First-principles data

Compound; Symmetry; System; Method; Remark; Result
InGaZnO4 (R3m) with Te on 11.1% of the Ga sites (1.4×10²¹ cm⁻³); -; crystal with Ga and Zn in separate layers, periodic array of neutral dopants, at the undoped r2SCAN lattice, site symmetry m, no spin-orbit coupling; LAK on r2SCAN geometries; "not checked against measurements; another form is close in energy, and other methods may prefer it"; "mean energy of the majority-spin Te p level in the conduction band (above the valence band edge) 4.62 eV; bottom of the majority-spin Te p level in the conduction band (above the valence band edge) 4.38 eV; top of the majority-spin Te p level in the conduction band (above the valence band edge) 4.93 eV; filling of the majority-spin Te p level in the conduction band 0.0 %; share on Te of the majority-spin Te p level in the conduction band 36 %"
β-Ga₂O₃; C2/m; vacancy–Zr defect pair (VO–ZrGa), on the Ga site with 6 O neighbours at a mean 2.00 Å and the O site with 3 Ga neighbours at a mean 1.87 Å, net spin 1 μB at charge +2 and 0 μB at charge +1, in a metastable form at charge +2; HISS; "one charge is never the lowest (negative U); the pair isn't bound at some charges; the host also self-traps holes; such barriers missed their lab check, and real ones can be far lower"; "classical capture barrier from the configuration-coordinate curves (hole capture at charge +1) 0.12 eV; Marcus capture barrier (hole capture at charge +1) 0.07 eV"
CH3CH(CH3)OH adsorbed on Mo(110) precovered with 2.9 (CH3)3CN per nm²; -; 1.75 nm² cell; RPBE//rev-vdW-DF2; "the same calculation in rev-vdW-DF2 missed its lab check on clean surfaces; the clean surface's cell may differ in width"; change in adsorption energy from the clean surface (positive if weaker) 1.09 eV
the aqueous cleavage of the Al-P bond of Al(OH)2(H2O)-PH2 (a cluster model of AlP) by HCl; -; 3 further explicit waters, etchant at 1 mol/L, its parts already together, a path on which the metal first binds the new group; B3LYP-D4/C-PCM; "this method missed its lab check; the metal has fewer neighbors than in many solids, so may react far more easily than its film; the metal may hold too few waters; ωB97M-V's barriers on metals are below measured ones"; Gibbs energy rise at 25 °C (between the two points that set ωB97M-V's barrier) 34.5 kJ/mol
reactant complex of the gas-phase abstraction WH2Cp2 + CF3 → WHCp2 + CHF3; -; doublet; ωB97X-D3(BJ); -; "entropy at 298 K and 1 bar relative to the separated reactants -160.3 J/(mol K); W-C distance (additional bond between the two reactants) 2.53 Å; W-C Mayer bond order (additional bond between the two reactants) 0.58; total Hirshfeld charge on the first reactant's atoms 0.33 e; net spin population on the first reactant's atoms 0.76"
amorphous La2Hf2O7; -; reaction Hf-O + HF → Hf-F + H-O of one molecule with one Hf-O bond, at one 2.3 Å bond picked as typical, with the attacked Hf bonded to 7 O, and the leaving O to 3 Hf and 2 La at angles of 80°, 93°, 99° and 159° to the bond; PBE0-D3(BJ) on r2SCAN+rVV10 geometries; "the same calculation in r2SCAN+rVV10 missed its lab check on reaction energies; a learned potential made the glass; other bonds change too; the search is unsure in glasses with a metal; the molecule falls apart with no barrier; the attacked bond doesn't fully break"; reaction energy (from the free gas and the empty glass, negative if favourable) -0.05 eV
reaction Ni(CH2CHCH2)(Cp)* → Ni(cyclo[CCHCHCHCH])(CH2CHCH2)* + H* on Ni-terminated δ-Ni2Si(100) (axes b < a < c) precovered with 2.9 N(CH3)2 per nm²; -; 1.05 nm² cell; harmonic transition-state theory on RPBE//rev-vdW-DF2; "the layer rearranges into a higher form than its reference, and a lower one may exist; an adsorbate's ring lies on the surface, and has nearly left its metal; may be too fast, as any rise to the separated fragments isn't counted; the reactant is unbound in this method, so this means little"; "log10 of the forward rate constant in s⁻¹ (200 °C) 11.1; log10 of the forward rate constant in s⁻¹ (300 °C) 11.7; log10 of the forward rate constant in s⁻¹ (400 °C) 12.1"
zinc-blende GaAs; F4̄3m; Mg–B defect pair (MgGa–BGa), charge -1; DFT-r2SCAN; "such values missed their lab check, which had only other elements; one k-point can split like atoms by about 0.3 eV"; initial-state Ga 2p binding-energy shift from the perfect crystal (one atom 5.9 Å from the defect's centre) -0.15 eV
the gas-phase protolysis TaCp(CO)4 + HCl → TaCl(CO)4 + CpH; -; -; PW6B95-D3(BJ)//ωB97X-D3(BJ); the same calculation in ωB97M-V missed its lab check on transition metals' reaction enthalpies; reaction enthalpy at 298 K 98.1 kJ/mol
non-crystalline In–Ga–Zn oxide with [In]:[Ga]:[Zn] = 3:1:2; -; "In atom (bonded to 5 O; to 6 O without the defect; 2.28 Å from the defect) at an O vacancy (charge +2; the missing O was bonded to 2 In and 1 Zn; nearest metals Zn at 2.2 Å, In at 2.3 Å, In at 2.4 Å, Zn at 2.7 Å and In at 3.0 Å)"; HSE06 on r2SCAN geometries; "such values missed their lab check, which had only other elements; a learned potential made the glass; includes a lasting rearrangement of the glass; the sign means little, as η is near 1"; quadrupole coupling C_Q of ¹¹⁵In -155 MHz
hydroxylated monoclinic HfO2(-111), with 2.3 terminal OH and 2.3 bridging OH per nm²; -; "band of the skeletal bend at C bonded to Mo and O (mixed with the skeletal bend at Mo bonded to five C and O; the 2nd highest in wavenumber of 4 such; one mode per cell) at the reacting site after the step Mo(CO)6 → Mo(CO)5* + CO, 1.3 nm² cell"; r2SCAN+rVV10; "not checked against measurements; the product may have lower forms"; infrared intensity (per cell, field normal to the surface) 7.2 km/mol
amorphous In-Ga-Zn oxide (In:Ga:Zn = 3:2:1); -; "Ga atom (with a share of the trapped electrons; neighbours O at 1.90 and 1.90 Å; nearest metal Zn at 2.55 Å; 2.42 Å from the defect) at an O vacancy holding one H (charge -1; as H on metal; the missing O was bonded to 2 In and 1 Ga; nearest metals In at 1.9 Å, In at 2.1 Å, Ga at 2.4 Å, Ga at 3.3 Å and Ga at 3.4 Å)"; DFT-r2SCAN; "a learned potential made the glass; it may ionize in a larger cell; metals trap two of the electrons, and in HSE06 such forms are almost never as stable as charge +1"; gain of s electrons in the atom's sphere (relative to the same atom without the defect) 0.28
orthorhombic antipolar Hf₀.₅Zr₀.₅O₂ (space group No. 61, Pbca) containing beryllium on 3.12% of its cation sites and charge-balancing oxygen vacancies on 1.56% of its O sites; -; clamped to the polar phase's (001) plane at -2% biaxial strain, in its own lowest orientation, one quasi-random Zr16Hf15BeO63 cell; HSE06 on r2SCAN+rVV10 geometries; not checked against measurements; calculated band gap (counting any defect levels) 5.52 eV
β-Si3N4(0001) with 6.0 NH2 and 6.0 NH per nm²; -; "band of the wag of NH2 bonded to two Si (mixed with the twist of NH2 bonded to two Si; one mode per cell) at the reacting site before the step N-MoCl4* + NH3 → N-MoCl3(NH2)* + HCl (earlier: MoCl5 binds at N-H and loses Cl as HCl; one surface proton had also moved), 1.5 nm² cell"; r2SCAN+rVV10; such values missed their lab check in r2SCAN+rVV10; "harmonic wavenumber 1249 cm-1; harmonic wavenumber with D in place of H 963 cm-1"
extra iron atom in CH₂-bridged organosilicate glass (SiCOH) with a CH₂ bridge fraction of 0.25; -; charge 0, mean over cells; r2SCAN+rVV10 on r2SCAN geometries; "not checked against measurements; the glass is a bond-switching model; charge or spin leaves the guest in some cells; a lower path may be missing"; barrier to migrate 10 Å from its lowest site 2.20 eV
wurtzite GaN; -; vacancy–Al defect pair (VGa–AlGa), net spin 2 μB at charge -1 and 1 μB at charge -2; HISS; -; "mass-weighted displacement ΔQ between the charge states (-1/-2) 1.68 amu^½ Å; largest displacement of an atom between the charge states (-1/-2) 0.10 Å"
aqueous cleavage of the Ge-O bond of GeH2(GeH3)-OH (a cluster model of germanium) by water; -; 3 further explicit waters, in pure water, associative path; r2SCAN-D4/SMD//B3LYP-D4; "this method missed its lab check; in ωB97M-V/SMD it lies below a neighboring minimum, so is no barrier from that side"; "Gibbs energy of the first transition state relative to the separated reactants (Ge-O forms and 2 H transfers, 25 °C) 83.3 kJ/mol; Gibbs energy of the second transition state relative to the separated reactants (Ge-O breaks and 2 H transfers, 25 °C) 84.4 kJ/mol"
the reaction C2H2* → CHC* + H* on Si-terminated HfSi(210) (axes b < c < a); -; -; RPBE//rev-vdW-DF2; not checked against measurements; reaction energy (each species adsorbed separately) 0.58 eV
gaseous Co(C2Me2)(CO)(NO); -; name: (2-butyne)(carbonyl)(nitrosyl)cobalt; G0W0@ωB97X-D3(BJ)//ωB97X-D3(BJ); "not checked against measurements; spin-contaminated"; "binding energy of occupied level 31 (counted from the highest, with levels of like energy grouped) 22.3 eV; binding energy of occupied level 32 (counted from the highest, with levels of like energy grouped) 23.9 eV; binding energy of occupied level 33 (counted from the highest, with levels of like energy grouped) 25.3 eV; binding energy of occupied level 34 (counted from the highest, with levels of like energy grouped) 34.9 eV; binding energy of occupied level 35 (counted from the highest, with levels of like energy grouped) 35.9 eV"
W-on-Hf substitutional defect near the amorphous HfO₂/amorphous InGaZn₄O₇ heterointerface; -; 0.6 Å into the amorphous HfO2 from interface 1, at a site bonded to 5 O; HISS; "one site in one model; shallow levels aren't counted"; "stable charge with the Fermi level at the VBM of amorphous InGaZn4O7 2 e; stable charge with the Fermi level at the CBM of amorphous InGaZn4O7 1 e"
quartz-type GeO₂; -; Y–N defect pair (YGe–NO), charge 0, spin 1, about C1 symmetry, nucleus: O with 2 Ge at 1.73 to 1.74 Å, 2.78 Å from the atom with the most spin; DD-PBE0 on HSE06 geometries; -; "isotropic ¹⁷O hyperfine coupling a -5.08 MHz; axial ¹⁷O hyperfine coupling b (A∥ = a + 2b) -1.28 MHz; quadrupole coupling eQVzz/h of ¹⁷O -7.76 MHz; net spin on the atom (in its Voronoi cell) 0.015 electrons"
O vacancy near the Si₄O₅N₂-on-Si(001) interface after N addition to the defect; -; 0.3 Å into the amorphous Si4O5N2 from interface 1; DFT-r2SCAN; "one site in one model; not checked against measurements"; "passivation reaction energy (negative if exothermic) exchanging atoms with N2 molecules (Fermi level at mid-gap of Si) -0.62 eV; passivation reaction energy (negative if exothermic) from NH3, releasing 3/2 H2 (Fermi level at mid-gap of Si) 0.37 eV"
clean (010) face of orthorhombic NiSi (Pnma, shortest axis b); -; C atom (bonded to 3 H and Al) of intact adsorbed AlMe2(OiPr), coverage 0.44 per nm²; RPBE ΔSCF on r2SCAN+rVV10 geometries; "its lab check passed, but had no case like this; the thin slab distorts; the surface is metastable, as it has a lower form; at best metastable, as a reacted form is lower"; core-level C 1s binding energy (from the Fermi level, calibrated to one measured line) 283.52 eV
aqueous cleavage of the Si-O bond of Si((CH2)3NH2)(OH)2-OSiH3 (a cluster model of a low-k film or a silane's monolayer) by water (helped by H3PO4); -; 3 further explicit waters, etchant at 1 mol/L, associative path; PBE0-D3(BJ)/SMD//B3LYP-D4; this method missed its lab check; "Gibbs energy of the reactant complex relative to the separated reactants (25 °C) -30.5 kJ/mol; Gibbs energy of the intermediate relative to the separated reactants (adduct, 25 °C) 34.7 kJ/mol; Gibbs energy of the second transition state relative to the separated reactants (Si-O breaks and H transfer, 25 °C) 40.9 kJ/mol; Gibbs energy of the product complex relative to the separated reactants (25 °C) -21.2 kJ/mol"
HfSiO4; I41/amd; Re on Hf's site; G0W0@r2SCAN + r2SCAN relaxation energies; "spin-orbit coupling matters here, and is left out; less sure for a partly filled d or f shell; the carriers may be the host's own; a charge may not be stable; the host's gap may be too narrow; a doubtful quasiparticle; not converged with the cell's size; not checked against measurements"; transition level above valence band (-2/-3) 7.24 eV
Al3Hf; I4/mmm; free-standing 1.99 nm thick (001) film, D022 structure, 9 atomic layers, both faces Al-terminated; PBEsol + non-self-consistent spin-orbit coupling on rescaled r2SCAN geometries; -; density of states at the Fermi level 0.383 states/(eV atom)
reaction Ti(N(CH3)2)3(Cp)* → Ti(CH3NCH2)(N(CH3)2)2(Cp)* + H* on Si-terminated C54-TiSi2(111) precovered with 17.6 Ti per nm²; -; 1.82 nm² cell; rev-vdW-DF2; "this method missed its lab check on clean surfaces' barriers; the program warned about an electronic state; an adsorbed state may be short-lived"; activation barrier from the adsorbed reactant 0.31 eV
Ti₃SiC₂; P6₃/mmc; Pt on the Si site (PtSi); PBEsol on r2SCAN geometries; not checked against measurements; solution energy (against bulk Pt and bulk Si) 0.40 eV
interstitial H atom in the vicinity of the a-Al₂O₃/a-SiO₂ interface; -; 0.7 Å into the amorphous SiO2 from interface 1, bonded to 1 O at charge +1, bonded to 2 Al at charge -1; DFT-r2SCAN; "one site in one model; a metastable level in HSE06; its depth differs with its charge; the same calculation in HSE06 missed its lab check"; transition level above valence band of amorphous Al2O3 (0/-1) 1.25 eV
SiO₂/4H-SiC(11̄00) interface with one nearby C atom replaced by Si; -; 0.7 Å into the 4H-SiC from interface 1, at a site bonded to 4 Si; HISS; "one site in one model; one charge is only metastable; includes a wider rearrangement of the stack; the same calculation in HSE06 missed its lab check"; "transition level above valence band of 4H-SiC (+4/+3) -0.17 eV; transition level above valence band of 4H-SiC (+3/+2) -0.08 eV"
zinc-blende AlAs; -; Al antisite on the As site (AlAs), net spin 2 μB at charge +2 and 3 μB at charge +1; DD-r2SCAN; "one charge is never the lowest (negative U); such barriers missed their lab check, and real ones can be far lower"; classical capture barrier from the configuration-coordinate curves (hole capture at charge +1) 0.07 eV
non-crystalline MgAl₂O₄; -; reaction Mg-O + HF → Mg-F + H-O of one molecule with one Mg-O bond, at one 2.01 Å bond picked for a low transition state, with the attacked Mg bonded to 5 O, and the leaving O to 2 Al and 1 Mg at angles of 98° and 151° to the bond, at the transition state; r2SCAN+rVV10; "a learned potential made the glass; the attacked bond doesn't fully break"; "imaginary wavenumber with the rest of the glass held still 48 cm-1; distance from the attacked Mg to the leaving O 2.10 Å; distance from the attacked Mg to the molecule's F 2.86 Å; distance from the molecule's F to the transferred H 1.02 Å; distance from the leaving O to the transferred H 1.39 Å"